Simulation summary

At the r2SCAN+rVV10 level, adsorbed SnCl4 on clean Pnma NiSi(010), with b the shortest cell edge (non-dissociative adsorption, θ = 0.89 nm⁻²) (remark: partly dissociated, with a bond stretched by over 18%; the thin slab distorts; the surface is metastable, as it has a lower form; at best metastable, as a reacted form is lower in r2SCAN+rVV10) shows a shortest interfacial Sn-Si bond, adsorbate Sn to substrate Si of 2.74 Å, a shortest interfacial Cl-Ni bond, adsorbate Cl to substrate Ni of 2.33 Å, a shortest interfacial Cl-Si bond, adsorbate Cl to substrate Si of 2.20 Å and a largest change in Sn-Cl bond length on adsorption of 0.502 Å.